DFT results

At the r2SCAN meta-GGA level, Zn8TeSe7 (F-43m) shows an average total dielectric constant (electronic + ionic) of 9.8, an average polar phonon energy of 30 meV and a ⟨ħω_ph⟩ of 18 meV.
At the r2SCAN+rVV10 level, Cu2CrS4 (I-42m) (at 600 K) shows a cubic anharmonic force as a percentage of the harmonic force at classical thermal displacements of 25, a % of heat-carrying phonon scattering from 4ph processes of 16 and a tunnelling contribution as a percentage of thermal conductivity of 5.
At the r2SCAN meta-GGA level, Ba2LaSbO6 (C2/m) shows an average on-site force constant of Ba of 83 N/m, an average on-site force constant of La of 234 N/m, an average on-site force constant of Sb of 561 N/m and an average on-site force constant of O of 159 N/m.
According to r2SCAN + spin-orbit coupling, electrons in the conduction band of Hg(NO3)I (mercury(II) iodide nitrate) (Pnma) has a Seebeck coefficient at room temperature and a carrier concentration of 1e+18 cm⁻³ of -578 μV K⁻¹, a Seebeck coefficient at room temperature and a carrier concentration of 1e+19 cm⁻³ of -382 μV K⁻¹, a Seebeck coefficient at room temperature and a carrier concentration of 1e+20 cm⁻³ of -199 μV K⁻¹ and a Seebeck coefficient at room temperature and a carrier concentration of 1e+21 cm⁻³ of -54 μV K⁻¹.
At the r2SCAN meta-GGA level, CsCr5Se8 (C2/m) shows a F_vib including zero-point energy at 50 K of 31 meV per atom, a F_vib including zero-point energy at 100 K of 27 meV per atom, a F_vib including zero-point energy at 200 K of 7 meV per atom, a F_vib including zero-point energy at 298 K of -23 meV per atom, a F_vib including zero-point energy at 600 K of -158 meV per atom and a F_vib including zero-point energy at 1000 K of -396 meV per atom.
At the r2SCAN meta-GGA level, SrIrGe3 (I4mm) shows a ρa(300 K) of 33 micro-ohm cm and a ρc(300 K) of 22 micro-ohm cm.
At the r2SCAN + spin-orbit coupling level, electrons in the conduction band of NaCl-type yttrium monoarsenide (remark: The undoped crystal's own electrons and holes change the coefficient by 10 μV/K or more up to 10²⁰ per cm³ at 300 K, up to 10²⁰ at 600 K and up to 10²¹ at 900 K, and the second set's often at heavier doping and lower temperature too. Those values hang on the overlap, and on giving electrons and holes the same relaxation time. r2SCAN can close a real gap. HSE06 gives these bands no gap) shows a max. power factor/τ (T = 300 K) of 2.4 ×10¹⁰ W/(m K² s), a max. power factor/τ (T = 600 K) of 9.5 ×10¹⁰ W/(m K² s) and a max. power factor/τ (T = 900 K) of 20 ×10¹⁰ W/(m K² s).
According to r2SCAN+rVV10 and r2SCAN, LiTlHPO3 (C2) (remark: signs depend on the cell's orientation) has a piezoelectric stress constant (e34) of -0.08 C/m2 and a piezoelectric stress constant (e36) of 0.01 C/m2.